First-principles data

InGaZnO₄ (indium gallium zinc oxide) (space group P2/m, no. 10), tin-oxygen pair (Sn_Ga–Oᵢ), Ga and Zn ordered in rows, charge -1, atom: O with 2 Zn at 1.87 to 1.88 Å, 1 Sn at 1.93 Å and 1 O at 2.44 Å, part of the defect by PBEsol ΔSCF on r²SCAN geometries (remark: such values missed their lab check) => O 1s binding energy minus its site-averaged value in the defect-free lattice -1.95 eV